First-principles data

optB88-vdW//r²SCAN+rVV10 run on amorphous Al₂O₃ surface with an OH density of 7.2 nm⁻², bis(tert-butylimido)bis(dimethylamido)molybdenum adsorbed on a full inhibitor layer of (dimethylamino)trimethylsilane (bound by SiMe3(NMe2) + H* → SiC3H9* + C2H7N; 2.7 per nm²), less one molecule per cell,, 1.11 nm² surface unit cell (remark: not checked against measurements; crowded by its periodic images; one patch of a glass that a learned potential made; the slab has a lower form) finished: molecular adsorption energy (negative if bound) = -1.51 eV